HSE12s gives a (100)-oriented surface of layered perovskite NaLaTiO$_{4}$ (3.7 Å film) a calculated VBM–CBM gap of 5.3 eV. HSE gives SrCuBiSe3 (space group P21/m) a calculated VBM–CBM gap of 1.5 eV. HSE gives a (101)-oriented surface of LaNi$_{4}$Ge$_{2}$ (space group #140) (5.2 Å film) a calculated VBM–CBM gap of 0.0 eV. HSE predicts that RhO2 (space group Pa-3) has a calculated VBM–CBM gap of 0.0 eV. HSE gives Sr$_{2}$CuCrO$_{3}$S (space group #129) a calculated VBM–CBM gap of 2.6 eV. r²SCAN gives a (100)-oriented surface of Zr$_{2}$WSi$_{2}$ (space group #127) (10.0 Å film) a calculated VBM–CBM gap of 0.0 eV. HSE gives a (010)-oriented surface of YNbN$_{2}$O (space group #26) (18.5 Å film) a calculated VBM–CBM gap of 3.1 eV. HSE predicts that a (001)-oriented surface of Au$_{3}$Ag$_{2}$In (space group #10) (19.2 Å film) has a calculated VBM–CBM gap of 0.0 eV.